compound; system; theory; remark; segregation energy from its most stable site in bulk Cu (negative if bound) [eV]
diffusion of C along the Σ9 (114)[1-10] symmetric tilt grain boundary of fcc Cu; -; GGA-PBEsol; the same calculation in r2SCAN missed its lab check; -0.57
Sn atom migration along the coincidence-matched Cu(111)/TiN(111) heterointerface with N-terminated TiN; lattices matched 4:3 by surface cells, in-plane rotation 30°, TiN lattice strained to fit by -2.4% and -2.4%; RPBE; "the same calculation in r2SCAN missed its lab check; an idealized interface"; -0.16
Mg diffusion along the coincidence interface of Cu(111) with Ta-terminated WC-type TaN(0001); matched at 4:3 surface cells, rotated by 30°, TaN strained by -0.6% and -0.6%; RPBE; "the same calculation in r2SCAN missed its lab check; an idealized interface"; -0.09
S diffusion along the coincidence interface of Cu(111) with two sheets of 2H-MoS2; lattices matched 19:12 by surface cells, in-plane rotation 6.6°, MoS2 lattice strained to fit by -0.2% and -0.2%; r²SCAN+rVV10; "the same calculation in r2SCAN missed its lab check; an idealized interface"; -1.02
Zn diffusion along the coincidence interface of Cu(111) with bcc Ta(110); matched at 14:10 surface cells, rotated by 10.2°, Ta strained by 3.1% and -2.7%; RPBE; "the same calculation in r2SCAN missed its lab check; an idealized interface"; -0.05
zinc diffusion along the CSL heterointerface of Cu(111) and β-phase Si3N4(0001); lattices matched 9:1 by surface cells, in-plane rotation 0°, Si3N4 lattice strained to fit by -0.3% and -0.3%; r²SCAN; "this method missed its lab check; an idealized interface"; -0.11